{"compound": "VKS2O8", "space_group": "#12", "method": "mBEEF", "largest atomic spin magnetic moment [Bohr magnetons]": 1.927}
{"compound": "Mg2Cd3S5", "space_group": "I-4m2", "system": "(100) surface, 4.1 Å film", "method": "hybrid DFT (HSE06)", "electron affinity χ [eV]": 3.28}
{"compound": "Pt3TeS5", "space_group": "#8", "method": "vdW-DF-C09", "density of states within about 0.4 eV of the Fermi energy [states/eV per atom]": 0.181}
{"compound": "Sn3Si4Ge7", "space_group": "#146", "system": "neutral Si monovacancy (VSi) (site 1 of 2), 28-atom cell", "method": "hybrid DFT (HSE06)", "remark": "doubtful", "total spin moment per cell [Bohr magnetons]": 0.500, "largest atomic spin magnetic moment [Bohr magnetons]": 0.149}
{"compound": "Al3In2P2As3(100) surface", "space_group": "#44", "system": "6.1 Å film", "method": "DFT (r2SCAN)", "specific surface energy [J m-2]": 0.83}
{"compound": "PtNi2F8(001) surface", "space_group": "#12", "system": "4.2 Å film", "method": "PBEsol+SOC", "remark": "not the ground state", "largest atomic spin magnetic moment [Bohr magnetons]": 1.609, "maximum absolute m_orb over all atomic sites [Bohr magnetons]": 0.156}
{"compound": "Co6Zr2B", "space_group": "#225", "method": "DFT (r2SCAN)", "lattice parameter a [Å]": 7.522}
{"compound": "HgMgSe2", "space_group": "#8", "method": "PET-MAD-S 1.6 (machine-learned potential)", "volume per atom [Å³/atom]": 28.0}
{"compound": "SnNi2Sb", "space_group": "#187", "system": "neutral Ni monovacancy (VNi), 32-atom cell", "method": "DFT (r2SCAN)", "density of states within about 0.4 eV of the Fermi energy [states/eV per atom]": 0.473}
{"compound": "Cs2NiPo2", "space_group": "Immm", "method": "DFT (PBEsol)", "lowest zone-center optical phonon frequency (negative if imaginary) [cm-1]": 30.60}
{"compound": "Al3Ga2As3Sb2", "space_group": "#44", "method": "DFT (PBEsol)", "lowest zone-center optical phonon frequency (negative if imaginary) [cm-1]": 48.62}
{"compound": "Al2Se5", "space_group": "#12", "method": "rVV10", "remark": "without LO-TO splitting", "highest optical phonon frequency at Γ [cm-1]": 426}
{"compound": "RuBa2NaO6(110) surface", "space_group": "#225", "system": "8.7 Å film", "method": "DFT (r2SCAN)", "density of states within about 0.2 eV of the Fermi energy [states/eV per atom]": 0.369, "spin polarization around the Fermi energy [%]": 99.57, "largest atomic spin magnetic moment [Bohr magnetons]": 0.892}
{"compound": "AlGa2AsSe3", "space_group": "#8", "system": "Al-site Sn (SnAl), 1 in 6", "method": "DFT (PBEsol)", "remark": "doubtful", "energy of substitution [eV]": 1.77}
{"compound": "vanadium pentoxide", "space_group": "#2", "system": "vanadium-site Lu (Lu_{V}) (5-fold site), 1 in 8", "method": "r2SCAN+rVV10", "remark": "doubtful: the moment doesn't fit the electron count, so bands are partly filled on this k-mesh", "total spin moment per cell [Bohr magnetons]": 1.555, "largest atomic spin magnetic moment [Bohr magnetons]": 0.893}
{"compound": "NiCoIr2Al3Sc", "space_group": "#8", "method": "DFT (r2SCAN)", "ρ [g/cc]": 9.692, "average nearest-neighbor distance [Å]": 2.537, "Sc–neighbour distance averaged over the 8 closest atoms [Å]": 2.635, "Al–neighbour distance averaged over the 8 closest atoms [Å]": 2.587}
{"compound": "HgZn2S2Se", "space_group": "R3m", "method": "DFT (PBEsol)", "remark": "doubtful: the gap is so narrow that the bands may be crossed or inverted", "calculated direct band gap [eV]": 0.046}
{"compound": "barium titanate", "space_group": "#20", "method": "vdW-DF-C09", "remark": "doubtful: it includes the strain energy of another functional's geometry", "ΔEf [eV per atom]": -3.49, "experiment": "BaTiO3 (P4mm): formation enthalpy -1659.8 kJ/mol (298 K)"}
{"compound": "CaLi4AsP", "space_group": "P2/m", "method": "hybrid DFT (HSE06)", "calculated E_gap [eV]": 1.63}
{"compound": "HgPdCs2Cl6(100) surface", "space_group": "#139", "system": "11.1 Å film", "method": "DFT (PBEsol)", "E_vac − E_VBM [eV]": 5.99}
{"compound": "BiSb5SeTe8", "space_group": "#8", "method": "DFT (LDA)", "calculated direct band gap [eV]": 0.214}
{"compound": "Y2La2Ge2O(100) surface", "space_group": "#139", "system": "11.3 Å film", "method": "DFT (PBEsol)", "specific surface energy [J m-2]": 1.13}
{"compound": "USSe", "space_group": "#62", "method": "MACE-MPA-0 (machine-learned potential)", "ΔEf [eV per atom]": -1.30}
{"compound": "PdCa4O6", "space_group": "#167", "method": "DFT (r2SCAN)", "calculated largest spacing between adjacent energy levels near the Fermi level [eV]": 2.247, "calculated energy gap between occupied and unoccupied states [eV]": 2.247}
{"compound": "GaIn3PSb3", "space_group": "#8", "method": "SevenNet-l3i5 (machine-learned potential)", "lowest zone-center optical phonon frequency (negative if imaginary) [cm-1]": 36.00}
{"compound": "AlCr5", "space_group": "#123", "method": "DFT (r2SCAN)", "remark": "doubtful", "density of states within about 0.2 eV of the Fermi energy [states/eV per atom]": 0.129, "spin polarization around the Fermi energy [%]": -56.82, "largest atomic spin magnetic moment [Bohr magnetons]": 2.672}
{"compound": "copper germanium sulfide(010) surface", "space_group": "#44", "system": "22.1 Å film", "method": "DFT (PBEsol)", "specific surface energy [J m-2]": 0.39}
{"compound": "Ru5Ni3", "space_group": "P-6m2", "system": "(11-20) surface, 6.6 Å film", "method": "hybrid DFT (HSE06)", "electron work function [eV]": 4.45}
{"compound": "LaCO", "space_group": "#12", "system": "C-site As (AsC), 1 in 8", "method": "SevenNet-l3i5 (machine-learned potential)", "energy of substitution [eV]": 1.70}
{"compound": "Ag4Zn5Al", "space_group": "P4/mmm", "system": "(110) surface, 5.9 Å film", "method": "PET-MAD-S 1.6 (machine-learned potential)", "specific surface energy [J m-2]": 1.04}
{"compound": "GaFe3Ge2", "space_group": "#191", "system": "neutral B interstitial (B_{i}), 36-atom cell, from the pure elements", "method": "DFT (r2SCAN)", "defect formation enthalpy ΔHf [eV]": 2.24}
{"compound": "Co4YLa", "space_group": "#47", "system": "Co-site Rh (RhCo) (site 2 of 2), 1 in 16", "method": "DFT (PBEsol)", "lattice parameter a [Å]": 3.857, "unit cell dimension b [Å]": 4.077, "c-axis lattice parameter [Å]": 6.708, "average bond length at the dopant site (3 nearest neighbors) [Å]": 2.375, "relative variation of the volume per atom [%]": 1.130}